| Compound | Symmetry | Case | Theory | Remark | Vacancy–solute binding energy, positive for attraction [eV] |
|---|---|---|---|---|---|
| cubic trinickel silicide | Pm-3m | vacancy-mediated Ca diffusion, on the Ni sublattice, in a pair with one Ni vacancy | r2SCAN meta-GGA | not checked against measurements; the host rearranges differently round the pair and the lone vacancy; in the lowest pair an atom of Si has filled the Ni vacancy and left its own site empty | 1.51 |
| hexagonal molybdenum phosphide | P-6m2 | vacancy-mediated Cr diffusion, on the Mo sublattice, in a pair with one Mo vacancy | optB86b-vdW on r²SCAN geometries | not checked against measurements | 0.02 |
| TaN | P-62m | Li migration by the vacancy mechanism, on Ta's site, paired with a vacancy of Ta | PBEsol on r²SCAN geometries | not checked against measurements; may not be converged with the cell's size; a structure wasn't relaxed in its final electronic state | -0.52 |
| cubic ruthenium monosilicide | Pm-3m | vacancy-mediated Mn diffusion, on the Ru sublattice, in a pair with one Ru vacancy | RPBE on r²SCAN geometries | not checked against measurements | -0.05 |
| TiSi | Pnma | W migration by the vacancy mechanism, on Ti's site, paired with a vacancy of Ti, axes b < c < a | RPBE on r²SCAN geometries | not checked against measurements | 0.26 |